We ran r²SCAN+rVV10 on a Si atom (in C6H14NSi; bonded to N, and to 4 Ta of the surface) of reacted SiH3(NiPr2) (split into C6H14NSi (on Ta) and 3 × H (on Ta)) on clean Ta(110) (coverage 0.81 per nm²) (remark: other products may be lower) and found that its bond length Si-N is 1.71 Å, its shortest bond length Si-Ta (to the surface) is 2.50 Å, its longest bond length Si-Ta (to the surface) is 2.85 Å and its height above the adsorbate-free surface's top heavy atom is 1.8 Å.